Calculated properties

| Crystal | Symmetry | Functional | Result |
|---|---|---|---|
| trigonal SiBiTe3 | P-31m | DFT (LDA) | formation energy -0.15 eV per atom |
| rhombohedral Cu2ZrCl6 | R3 | rVV10 | volume 23.4 Å³ per atom |